Simulation summary

r²SCAN gives Np-237 Mossbauer data on NaSr₂NpO₆ [P2₁/c] a Np isomer shift relative to NpAl₂ of -85 mm/s, a signed quadrupole coupling constant (QCC) of Np of -18.13 mm/s, an electric field gradient V_zz at Np of -9.27 ×10²¹ V/m² and a η_Q(Np) of 0.64.
r2SCAN+rVV10 predicts that the 237Np Mössbauer spectrum of Cs3Ba2NpSe6 [C2/m] has a Np isomer shift relative to NpAl₂ of -12 mm/s.
r²SCAN predicts that Np-237 Mossbauer data on CsNaNpI₆ [P3̄1c] has a Np isomer shift relative to NpAl₂ of 2 mm/s.
r2SCAN+rVV10 gives Np-237 Mossbauer data on NpHAt₂ [R3m] a Np isomer shift relative to NpAl₂ of 29 mm/s.
r2SCAN+rVV10 gives Np-237 Mossbauer data on Cs₃Y₂NpTe₆ [C2/m] a Np isomer shift relative to NpAl₂ of 25 mm/s.
r²SCAN gives Np-237 Mossbauer data on Fr₃NpF₇ [Cm] a Np isomer shift relative to NpAl₂ of -6 mm/s.
r²SCAN predicts that Np-237 Mossbauer data on NaNp₂F₈ [C2/m] has a Np isomer shift relative to NpAl₂ of 16 mm/s.
r²SCAN gives Np-237 Mossbauer data on TlNpBr₅ [C2/c] a Np isomer shift relative to NpAl₂ of 0.00 mm/s.
r2SCAN+rVV10 gives Np-237 Mossbauer data on RbNpS₂ [P6₃/mmc] a Np isomer shift relative to NpAl₂ of 23 mm/s.
r²SCAN gives Np-237 Mossbauer data on Rb₂Cr₂NpS₆ [C2/m] a Np isomer shift relative to NpAl₂ of -5 mm/s.
r²SCAN gives the 237Np Mössbauer spectrum of Li3Cr2NpS6 [C2/m] a Np isomer shift relative to NpAl₂ of 14 mm/s.
r2SCAN+rVV10 gives Np-237 Mossbauer data on K₃Ce₂NpSe₆ [C2/m] a Np isomer shift relative to NpAl₂ of 23 mm/s.
r²SCAN predicts that the 237Np Mössbauer spectrum of NpNiAsN [P4/nmm] has a Np isomer shift relative to NpAl₂ of -7 mm/s.
r2SCAN+rVV10 predicts that Np-237 Mossbauer data on KBaNpS₄ [I4mm] has a Np isomer shift relative to NpAl₂ of -23 mm/s.
r2SCAN+rVV10 predicts that Np-237 Mossbauer data on Rb₂NpPu₂Se₆ [C2/m] has a Np isomer shift relative to NpAl₂ of 2 mm/s.
r²SCAN gives Np-237 Mossbauer data on Ba₃NpTi₂O₉ [P3̄m1] a Np isomer shift relative to NpAl₂ of -13 mm/s.
r²SCAN predicts that the 237Np Mössbauer spectrum of Pb2NpTeO8 [P21/c] has a Np isomer shift relative to NpAl₂ of -56 mm/s.
r²SCAN predicts that Np-237 Mossbauer data on KPb₂NpBr₈ [P2/m] has a Np isomer shift relative to NpAl₂ of 29 mm/s.
r²SCAN gives Np-237 Mossbauer data on NpPu₄O₁₀ [I4/m] a Np isomer shift relative to NpAl₂ of -6 mm/s.
r²SCAN predicts that Np-237 Mossbauer data on Cs₃K₂NpO₆ [C2/m] has a Np isomer shift relative to NpAl₂ of -80 mm/s, a signed quadrupole coupling constant (QCC) of Np of -8.36 mm/s, an electric field gradient V_zz at Np of -4.27 ×10²¹ V/m² and a η_Q(Np) of 0.33.
r²SCAN predicts that Np-237 Mossbauer data on dicesium neptunyl tetrachloride [C2/m] has a Np isomer shift relative to NpAl₂ of -45 mm/s.
r²SCAN gives Np-237 Mossbauer data on BaAlNpO₆ [P312] a Np isomer shift relative to NpAl₂ of -80 mm/s, a signed quadrupole coupling constant (QCC) of Np of 49.22 mm/s, an electric field gradient V_zz at Np of 25.2 ×10²¹ V/m² and a η_Q(Np) of 0.00.
r²SCAN predicts that the 237Np Mössbauer spectrum of NpCr2Si2 [I4/mmm] has a Np isomer shift relative to NpAl₂ of 4 mm/s.
r2SCAN+rVV10 predicts that the 237Np Mössbauer spectrum of NpI2Br2 [P2/m] has a Np isomer shift relative to NpAl₂ of 3 mm/s.
r²SCAN predicts that the 237Np Mössbauer spectrum of K2PaNpN4 [P2/m] has a Np isomer shift relative to NpAl₂ of -25 mm/s.
r²SCAN predicts that Np-237 Mossbauer data on Cs₂NpBr₆ [Fm3̄m] has a Np isomer shift relative to NpAl₂ of -3 mm/s.
r²SCAN predicts that Np-237 Mossbauer data on Rb₂AuNpO₆ [I4/mmm] has a Np isomer shift relative to NpAl₂ of -75 mm/s, a signed quadrupole coupling constant (QCC) of Np of 165.98 mm/s, an electric field gradient V_zz at Np of 84.8 ×10²¹ V/m² and a η_Q(Np) of 0.00.
r²SCAN gives the 237Np Mössbauer spectrum of Rb2NpO2Cl4 [C2/m] a Np isomer shift relative to NpAl₂ of -45 mm/s.
r²SCAN gives Np-237 Mossbauer data on Sr₂ZnNpS₅ [Cmc2₁] a Np isomer shift relative to NpAl₂ of -3 mm/s.
r2SCAN+rVV10 gives the 237Np Mössbauer spectrum of BaNpSe3 [Pnma] a Np isomer shift relative to NpAl₂ of 1 mm/s.
r2SCAN+rVV10 predicts that Np-237 Mossbauer data on Na₂NpGeTe₄ [P2/m] has a Np isomer shift relative to NpAl₂ of 4 mm/s.
r²SCAN predicts that Np-237 Mossbauer data on Na₂CeNpCl₈ [P1̄] has a Np isomer shift relative to NpAl₂ of 30 mm/s.